formula	symmetry	system	functional	remark	result
CdHgZn₂S₄	P4̄2m	[110], [001] shear strain component = +3.6%	hybrid DFT (HSE06)	-	theoretical direct gap Eg,dir 1.956 eV; strain energy 3.218 meV/atom; shear stress 1.264 GPa
In₂Al₂P₃Sb	Cm	-	DFT (r2SCAN)	-	mean distance between the phosphorus site and the 4 closest atoms 2.489 Å
Na₄Be₄AsP₃	Imm2	-	DFT (PBEsol)	doubtful	average electron effective mass 0.55 m₀
InGaAl₄P₂As₄	Cm	(100) plane strained biaxially by +1%	LC-ωPBE	-	theoretical direct gap Eg,dir 6.897 eV
SrMgAsH	P3m1	-	DFT (PBEsol)	doubtful: it relaxed to a cell whose proportions differ from the given one's by over 8%	bulk modulus B 36 GPa
CsScS₂	P3̄m1	-	DFT (r2SCAN)	-	theoretical density 3.827 g/cm³; mean nearest-neighbor separation 2.843 Å; unit-cell parameter a 3.868 Å; lattice parameter c 8.103 Å; mean distance between the cesium site and the 6 closest atoms 3.469 Å
Ti₂S₄Br₃Cl	P1	-	r2SCAN+D3(BJ)	-	volume per atom 23.4 Å3/atom
BeAu₂SiSe₄	I4̄2m	-	PET-OMAD-S (machine-learned potential)	-	bulk modulus B 71 GPa
Sb3AsS2Se4	Cm	-	PET-OMat-S+D3(BJ) (machine-learned potential)	-	enthalpy of formation -0.26 eV/atom
TaTiMo₂	Cmmm	-	PET-OMat-S (machine-learned potential)	-	volume per atom 16.5 Å3/atom
KF₂	R3̄m	-	DFT (PBEsol)	doubtful	isotropically averaged refractive index n(λ → ∞) 1.600
BeMg₃Se₄	I4̄2m	with the lattice vectors of BeMg₃S₄	hybrid DFT (HSE06)	-	theoretical direct gap Eg,dir 3.744 eV
YMoN3	Ama2	-	M11-L	-	average electron effective mass 0.86 m₀
La₂RhGe	Amm2	-	DFT (PBEsol)	-	lowest optical phonon frequency at Γ (imaginary shown as negative) 61.17 cm-1
ordered Sn₀.₈₇₅Si₀.₁₂₅	R3m	-	GFN1-xTB (tight binding)	-	lowest optical phonon frequency at Γ (imaginary shown as negative) 21.48 cm-1
Y₂OSeF₂	R3̄m	-	r2SCAN+rVV10	-	theoretical band gap 3.00 eV
Sr₂Ni₂SiGe₅	Amm2	-	DFT (r2SCAN)	-	volume per atom 18.7 Å3/atom
TiPt₂Se₅Te	Cm	-	rVV10	-	volume per atom 24.1 Å3/atom
In₂Ga₃As₄P	I4̄m2	-	DFT (PBEsol)	-	lowest optical phonon frequency at Γ (imaginary shown as negative) 48.66 cm-1; direction-averaged lattice contribution to the thermal conductivity at 300 K 18.47 W/m·K; κL perpendicular to c at 300 K 21.00 W/m·K; mean phonon thermal conductivity κph at 300 K, excluding phonon-isotope scattering 18.61 W/m·K
Cu3Rh	Immm	-	hybrid DFT (HSE06)	-	N(E) within ~0.4 eV of EF 0.402 states/eV per atom
In₂CO	P4̄m2	-	DFT (r2SCAN)	doubtful: two programs disagree under PBEsol	direction-averaged lattice contribution to the thermal conductivity at 300 K 40.38 W/m·K; c-axis lattice thermal conductivity at 300 K 30.85 W/m·K; mean phonon thermal conductivity κph at 300 K, excluding phonon-isotope scattering 40.70 W/m·K
NaLaBi₂O₆	R3	-	hybrid DFT (HSE06)	-	enthalpy of formation -1.72 eV/atom
Ti5Fe	P4/mmm	-	hybrid DFT (HSE06)	-	volume per atom 15.7 Å3/atom
Mg3LaAl8	P3m1	-	DFT (r2SCAN)	-	volume per atom 19.5 Å3/atom
MnRuP₄	P2/m	-	hybrid DFT (HSE06)	-	volume per atom 13.7 Å3/atom
D022 NbAl3	I4/mmm	-0.8% biaxial strain in the (110) plane	SCAN+rVV10	-	N(E) within ~0.2 eV of EF 0.141 states/eV per atom; strain energy 2.273 meV/atom; avg. in-plane stress (+ = tension) -2.830 GPa
CuBrCl	P2/m	-	DFT-LDA	-	N(E) within ~0.4 eV of EF 0.983 states/eV per atom; maximum atom-resolved spin moment 0.000 μ_B
ScHfSnN	P6̄m2	-	DFT (PBEsol)	-	volume per atom 16.3 Å3/atom
NiIr3Co4	C222	-	PET-OMat-S (machine-learned potential)	-	shear modulus (VRH average) 122.5 GPa; Hill Young's modulus EH 301.9 GPa; highest Γ-point phonon frequency of the simulation cell 241.3 cm-1; ΔE_mix vs. I41/amd IrCo and I41/amd NiCo 21.87 meV/atom; νH 0.233; aggregate compressional wave velocity VP 4.881 km s⁻¹
β-BaHfP₂O₈	-	(0001) plane strained biaxially by -0.75%	hybrid DFT (HSE06)	-	theoretical band gap 6.28 eV
CsRbLi₂Hg₂Se₄	Cmm2	with the lattice vectors of CsRbLi₂Hg₂Te₄	RS-DDH	-	theoretical direct gap Eg,dir 3.588 eV
NbAg₄	I4/m	(001) plane strained biaxially by -3%	DFT (r2SCAN)	-	N(E) within ~0.2 eV of EF 0.755 states/eV per atom; strain energy 11.90 meV/atom; avg. in-plane stress (+ = tension) -4.460 GPa